Computed values

## amorphous Ga-Zn oxide (Ga:Zn = 2:1), Ga atom (bonded to 4 O; to 5 O without the defect; 2.22 Å from the defect) at an O vacancy (charge 0; the missing O was bonded to 2 Ga and 2 Zn; nearest metals Zn at 2.1 Å, Ga at 2.2 Å, Ga at 2.2 Å, Zn at 2.3 Å and Ga at 3.5 Å)
LAK on r²SCAN geometries results
remark: such values missed their lab check; a learned potential made the glass
quadrupole coupling C_Q of ⁷¹Ga: -18.6 MHz

## amorphous In-Zn-O with In:Zn = 1:1, In atom (bonded to 6 O; 3.97 Å from the defect) at interstitial H (charge -1; as H on metal; nearest metals In at 1.8 Å, Zn at 2.6 Å, In at 3.1 Å, Zn at 3.1 Å and Zn at 3.1 Å)
r²SCAN results
remark: such values missed their lab check, which had only other elements; a learned potential made the glass; usually not the lowest form at this charge; the sign means little, as η is near 1
quadrupole coupling C_Q of ¹¹⁵In: -71 MHz
field-gradient asymmetry η: 0.94

## homogeneous gas reaction in which SiHCl(CH$_3$)$_2$ and AlH$_3$ swap ligands to yield SiH$_2$ClCH$_3$ and AlH$_2$(CH$_3$)
PBE0-D3(BJ)//ωB97X-D3(BJ) results
remark: not checked against measurements
reaction enthalpy at 298 K: 8.0 kJ/mol

## amorphous In-Ga-Zn oxide (In:Ga:Zn = 2:1:3), Zn atom (bonded to 4 O; 3.22 Å from the defect) at an O vacancy holding one H (charge -1; as H on metal; the missing O was bonded to 1 In, 1 Ga and 1 Zn; nearest metals Zn at 1.7 Å, Ga at 1.7 Å, In at 2.3 Å, In at 2.8 Å and Zn at 3.2 Å)
r²SCAN results
remark: not checked against measurements; a learned potential made the glass; it may ionize in a larger cell; metals trap two of the electrons, and in HSE06 such forms are almost never as stable as charge +1; without the cell's charged background, about 0.2 eV higher per unit of positive charge; with the core hole its sign may differ
initial-state Zn 1s binding-energy shift (relative to its element's mean in the defect-free film): -0.62 eV
initial-state Zn 1s binding-energy shift (relative to the same atom without the defect): -0.18 eV

## Si_Al near the a-Al$_2$O$_3$/a-SiO$_2$ interface, distance to interface 2 = 4.9 Å, in a-Al$_2$O$_3$, O coordination number 5
r²SCAN results
remark: one site in one model; one charge is only metastable; the glass itself may hold the carrier; includes a wider rearrangement of the stack; the same calculation in HSE06 missed its lab check
transition level above valence band of amorphous Al2O3 (+2/+1): -0.65 eV

## bare (111)-oriented copper surface, C atom (bonded to 3 H and C; one of 6 alike) of intact adsorbed SiH2(NHtBu)2, coverage 0.67 × 10¹⁴ cm⁻²
PBEsol ΔSCF on r²SCAN+rVV10 geometries results
remark: not checked against measurements; the hole is probably overscreened in this small cell; a charge-transfer final state, so the main line may lie higher
core-level C 1s binding-energy shift (relative to C bonded to 3 H and C in gaseous SiH2(NHtBu)2, after adding the adsorbate-free surface's work function): 0.13 eV

## lithium- and titanium-codoped wurtzite GaN, with 8.33% and 16.7% of cation sites occupied, respectively, zero pressure, one Ga$_{36}$Ti$_8$Li$_4$N$_{48}$ SQS, single-domain state
r²SCAN+rVV10 results
remark: not checked against measurements
piezoelectric constant e33: 1.07 C/m²
piezoelectric constant e31: -0.34 C/m²
piezoelectric constant e15: -0.21 C/m²
piezoelectric constant e31,f of a clamped film: -0.71 C/m²

## bare (111)-oriented iridium surface, ordered monolayer of the thiol C11H24OS (R-SH → RS* + ½ H2, R = 11-hydroxyundecyl), 4.49 molecules per square nanometre, with 2 in the computational cell
rev-vdW-DF2 results
remark: not checked against measurements; a thicker slab probably binds a little more strongly
reaction energy per molecule (from the uncoated surface and the gas, negative if favourable): -2.70 eV
reaction energy per area (from the uncoated surface and the gas, negative if favourable): -12.1 eV/nm²

## aluminum nitride AlN in #186, interstitial Be at the threading mixed (a+c) dislocation, 1/3⟨11-23⟩ dislocation on (1$\bar{1}$00), line parallel to [0001], energetically preferred core among those found, defect–defect distance along the line 10.0 Å
r²SCAN results
remark: not checked against measurements
transition level above the bulk valence band (+2/0, at the core): 1.93 eV
transition level above the bulk valence band (0/-2, at the core): 3.40 eV
transition level above the bulk valence band (+2/+1, in the bulk): 3.00 eV
transition level above the bulk valence band (+1/0, in the bulk): 3.88 eV

## V_Si near the interface of SiO$_2$ on the 4H polytype of SiC, (11$\bar{2}$0) face, distance to interface 1: 5.3 Å, within 4H-SiC, site coordination: 4 C
HSE06 results
remark: one site in one model
net spin moment (charge state -3): 1 μB
shortest distance across the vacancy, C-C (charge state -3): 3.33 Å
largest Hirshfeld spin of one atom, on C (charge state -3): 0.55 μB

## the reaction AlH3(N(CH3)3)* → AlH2(N(CH3)3)* + H* on Al-terminated RuAl(100) precovered with 2.5 (EtCp) per nm², 1.61 nm² cell
harmonic transition-state theory on optB88-vdW//rev-vdW-DF2 results
remark: the same calculation in rev-vdW-DF2 missed its lab check on clean surfaces' barriers; the layer rearranges into a higher form than its reference, and a lower one may exist; the search may have missed a lower arrangement of the layer; may be too fast, as any rise to the separated fragments isn't counted
log10 of the forward rate constant in s⁻¹ (200 °C): -0.3
log10 of the forward rate constant in s⁻¹ (300 °C): 2.1
log10 of the forward rate constant in s⁻¹ (400 °C): 3.9

## Ni at the Σ9 symmetric tilt GB in fcc Rh with boundary plane (114) and tilt axis [1$\bar{1}$0], taking the place of rhodium atoms, 0.82 solute atoms per square nanometre
r²SCAN results
shortest Ni-Rh distance: 2.51 Å
Bader charge of the Ni solute: 0.22 e
expansion normal to the boundary, relative to the clean one: -0.01 Å

## reactant complex of the gas-phase oxidative addition Ir(EtCp)(CO) + HCl → IrH(EtCp)Cl(CO), triplet electronic state
ωB97M-V//ωB97X-D3(BJ) results
remark: not checked against measurements; strong spin-orbit coupling is left out
enthalpy at 298 K relative to the separated reactants: -22.8 kJ/mol

## platinum silicide Pt$_2$Si in #139, isolated 2.96 nm thick (101) slab, atomic layers: 27, termination: Pt on Si (both surfaces), as-cut outer layer spacing: 0.82 Å
PBEsol on rescaled r²SCAN geometries results
remark: not checked against measurements
excess energy over the bulk crystal (0 K): 0.098 eV/atom
excess energy per nominal surface area (0 K): 1.52 J/m²

## amorphous In-Zn oxide (In:Zn = 2:1), Zn atom (neighbours O at 1.94, 1.94, 1.97 and 1.99 Å; nearest metal Zn at 2.94 Å; 3.94 Å from the defect) at an O vacancy (charge +2; the missing O was bonded to 4 In; nearest metals In at 2.4 Å, In at 2.4 Å, In at 2.7 Å, In at 2.9 Å and Zn at 3.6 Å)
r²SCAN results
remark: not checked against measurements; a learned potential made the glass; without the cell's charged background, about 0.2 eV higher per unit of positive charge; with the core hole its sign may differ
initial-state Zn 1s binding-energy shift (relative to its element's mean in the defect-free film): 0.15 eV
initial-state Zn 1s binding-energy shift (relative to the same atom without the defect): 0.37 eV

## bare (110)-oriented tungsten surface, surface W atom (bonded to 10 W, and to 2 C and Ni of the adsorbate; level with the adsorbate-free surface's top heavy atom) beside the adsorbed product of the step Ni(CO)4 → Ni(CO)3* + CO*, coverage 0.88 × 10¹⁴ cm⁻²
r²SCAN on r²SCAN+rVV10 geometries results
remark: the product may have lower forms
Bader charge of W (ground state): 0.33 e
Bader charge of W (with the core hole, counting its charge): -0.27 e